Simulation summary

| Crystal | Symmetry | System | Functional | Remark | E_surf [J m⁻²] |
|---|---|---|---|---|---|
| Sn4FeMn (100) surface | I422 | t_film = 9.7 Å | HSE | doubtful: it includes the strain energy of another functional's geometry | 0.8 |
| Y2CS (11-20) surface | P63/mmc | t_film = 3.7 Å | r²SCAN | - | 1.2 |
| PuRh3 | Pm-3m | (111) surface, 4.5 Å film | HSE | doubtful: it includes the strain energy of another functional's geometry | 1.4 |
| Sc3Si (110) surface | Pnma | t_film = 8.2 Å | r²SCAN | - | 1.4 |
| NiRhLaSi2 (100) surface | I-4m2 | t_film = 8.1 Å | DFT-LDA | doubtful: it includes the strain energy of another functional's geometry | 1.6 |
| Ti6ZrGe4 (0001) surface | R-3m | t_film = 7.0 Å | WC | doubtful: it includes the strain energy of another functional's geometry | 2.0 |
| ScSeS (110) surface | C2/m | t_film = 14.5 Å | vdW-DF3-opt2 | doubtful: it includes the strain energy of another functional's geometry | 0.9 |
| Sn3Pd2Sr3 (010) surface | C2/m | t_film = 7.0 Å | r²SCAN | - | 1.0 |
| PdPtSc2 (110) surface | Fm-3m | t_film = 9.2 Å | r2SCAN+SOC | doubtful: it includes the strain energy of another functional's geometry | 1.3 |
| SnZnAu2Sr (100) surface | I-4m2 | t_film = 6.6 Å | SG4 | doubtful: it includes the strain energy of another functional's geometry | 0.9 |
| Zn5Pd4Hf (110) surface | P4/mmm | t_film = 8.7 Å | MACE-MPA-0 (machine-learned potential) | - | 1.3 |
| Sr4O3F2 (010) surface | C2/m | t_film = 7.2 Å | GGA-PBEsol | - | 0.9 |
| ordered InP0.75As0.25 (11-20) surface | P3m1 | t_film = 6.3 Å | PBEsol+D3(BJ) | doubtful: it includes the strain energy of another functional's geometry | 0.9 |
| MgCa4 (110) surface | P-421c | t_film = 19.9 Å | PET-OMat-S (machine-learned potential) | - | 0.4 |
| iron(II) selenate (100) surface | Pmn21 | t_film = 11.9 Å | GGA-PBEsol | not the ground state | 0.4 |
| BiCoRbCl6 (11-20) surface | P312 | t_film = 6.7 Å | r²SCAN | - | 0.1 |
| WTa4 (100) surface | I4/m | t_film = 3.6 Å | HSE | doubtful: it includes the strain energy of another functional's geometry | 3.1 |
| Ru2LaGeN (100) surface | Cmcm | t_film = 7.9 Å | r2SCAN+SOC | doubtful: it includes the strain energy of another functional's geometry | 1.8 |
| TiIrCuAl | F-43m | (110) surface, 10.7 Å film | vdW-DF-cx | doubtful: it includes the strain energy of another functional's geometry | 2.3 |
| NaH3ZnO3 | P42bc | (110) surface, 7.6 Å film | HSE | - | 0.6 |
| Ni5O8 | C2/m | (100) surface, 4.5 Å film | r2SCAN+rVV10 | not the ground state | 1.0 |
| ZnCu5Au4 (010) surface | C2/m | t_film = 3.9 Å | HSE | doubtful: it includes the strain energy of another functional's geometry | 1.2 |
| MgSnFeF6 | C2 | (100) surface, 10.5 Å film | PET-OMat-S (machine-learned potential) | - | 0.4 |
| LaCoO3 | Pnma | (100) surface, 10.6 Å film | MACE-MPA-0 (machine-learned potential) | - | 0.8 |
| PdFr2Br6 (111) surface | Fm-3m | t_film = 18.6 Å | r²SCAN | - | 0.1 |
| Ta2Ge (100) surface | Pnma | t_film = 6.8 Å | HSEsol | doubtful: it includes the strain energy of another functional's geometry | 3.3 |
| HgCd2S2Te (010) surface | Imm2 | t_film = 12.9 Å | PET-MAD-S 1.6 (machine-learned potential) | - | 0.4 |
| CuLaCaTe3 (001) surface | P21/m | t_film = 9.6 Å | vdW-DF | doubtful: it includes the strain energy of another functional's geometry | 0.3 |
| MnMoV2 (110) surface | F-43m | t_film = 4.2 Å | r²SCAN | - | 2.9 |
| SnPd2Sc2 (100) surface | P4/mbm | t_film = 15.0 Å | MS1 | doubtful: it includes the strain energy of another functional's geometry | 1.5 |
| B19 MoRh | Pmma | (100) surface, 8.8 Å film | HSE03 | doubtful: it includes the strain energy of another functional's geometry | 2.5 |
| VNbCSn (11-20) surface | P-6m2 | t_film = 7.9 Å | r2SCAN+D3(BJ)-ATM | - | 2.3 |